Calculations on Li₂SrBi₂ [No. 129] with r²SCAN+rVV10 yield a net moment of 0.00 μB per atom.

With r2SCAN, we obtain for Sr₂Cu₅Al₅ [No. 65] a density of 4.97 g/cm³, an energy above competing phases of 54 meV/atom, a cohesive energy of 3.69 eV/atom and a states at Fermi level of 0.41 per eV per atom.

With r2SCAN, we obtain for a (112)-oriented surface of TiSn₄O₁₀ [No. 2] a surface energy of 1.10 J/m².

With r2SCAN, we obtain for Y₄PtCu₃ [No. 25] an energy of formation of -0.54 eV per atom.

With G0W0 from r²SCAN, with spin-orbit coupling where it matters, at 300 K, we obtain for HfSnS₃ [No. 62] a density-of-states mass of the electrons by G0W0 of 1.41 mₑ.

With r2SCAN, we obtain for HgAu₂GeTe₃Se [No. 8] an electron-phonon coupling λ with 0.05 holes per atom in r2SCAN of 0.391, a logarithmic mean energy of the phonons that couple with 0.05 holes per atom in r2SCAN of 4.3 meV, a superconducting temperature by anisotropic theory with 0.05 holes per atom in r2SCAN of 0.2 K and a superconducting temperature with 0.05 holes per atom in r2SCAN of 0.1 K.

Calculations on PbAs3 [C2/m] with r2SCAN yield a calculated band gap of 0.00 eV.

With r²SCAN+rVV10, we obtain for Ca₃Al₂P₄ [No. 15] a volume of 22.1 Å³ per atom.

With r2SCAN, we obtain for B2 YCd [Pm-3m] a density of 6.40 g/cm³, an energy above competing phases of -63 meV/atom, a cohesive energy of 2.99 eV/atom and a states at Fermi level of 0.82 per eV per atom.

Calculations on scandium digermanide (ScGe₂) [No. 63] with r2SCAN yield a mean ε2 of the transitions between bands from 800 to 2500 nm of 36.7, a mean absorption of a small sphere in water from 700 to 1350 nm of 4.7 μm² per μm³ and a mean absorption of a small sphere in water from 400 to 700 nm of 14.9 μm² per μm³.

Calculations on spinel magnesium indium oxide [No. 227] with Boltzmann equation in r²SCAN+U yield a share of the lattice thermal conductivity that is tunnelling between modes at 300 K by the Boltzmann equation in r2SCAN+U of 2.16 %, a ratio of the best direction's lattice thermal conductivity to the worst's at 300 K by the Boltzmann equation in r2SCAN+U of 1.00, a lattice thermal conductivity in its worst direction at 300 K by the Boltzmann equation in r2SCAN+U of 24.78 W/(m K), a mean width of the phonons, as a share of their frequency, at 300 K by the Boltzmann equation in r2SCAN+U of 1.24 % and a mean lattice thermal conductivity in r2SCAN+U at 300 K of 24.78 W/(m K).

Calculations on BaPdGa₆ [No. 123] with r2SCAN yield a bulk modulus of 68 GPa.

With r²SCAN, intrinsic part, bands filled at 300 K, we obtain for ThCd₃ [No. 194] a spin Hall conductivity in r2SCAN with the spin along its own flow of 253 ħ/e S/cm and a spin Hall conductivity in r2SCAN of -511 ħ/e S/cm.

With r2SCAN, we obtain for Ru4Rh5 [R-3m] a volume of 13.6 Å³ per atom.

With r²SCAN+rVV10, we obtain for La2InTe [Cmcm] a net moment of 0.00 μB per atom.

With phonons at Γ and the response to a field (r²SCAN+rVV10), we obtain for BaP4Te2 [Pnma] a static permittivity, as AMSET was given it of 14.7 and a polar phonon's effective energy of 12 meV.

With r2SCAN, we obtain for a (221)-oriented surface of pyrite-type lead dioxide a surface energy of 0.85 J/m².

With the Bethe-Salpeter equation for an X-ray absorption spectrum (on r²SCAN's bands), we obtain for Rb2AlF5 [P4/mmm] (remark: at one of F's 2 sites) a cross-section at the first peak of the F K edge by the Bethe-Salpeter equation of 1.69 Mb.

Calculations on monoclinic zirconium molybdate [No. 15] with HSE06 yield a calculated band gap of 4.35 eV.

Calculations on InGeSe [No. 166] with r2SCAN yield a volume of 28.2 Å³ per atom.

Calculations on HoNiC₂ [No. 38] with linear response in r²SCAN yield an electron-phonon coupling λ of 0.58.

With r2SCAN, we obtain for Nd2Zn6Ge3 [P-62m] a mean ε2 of the transitions between bands from 800 to 2500 nm of 20.0, a mean absorption of a small sphere in water from 700 to 1350 nm of 2.14 μm² per μm³ and a mean absorption of a small sphere in water from 400 to 700 nm of 8.3 μm² per μm³.

With HSE06 with spin-orbit coupling where it matters, over all directions, we obtain for MgBeSn₂As₄ [No. 82] a mean electron mass of 0.19 electron masses.

Calculations on a (120)-oriented surface of CaCr₄C₄ [No. 87] with r2SCAN yield a surface energy of 1.83 J/m².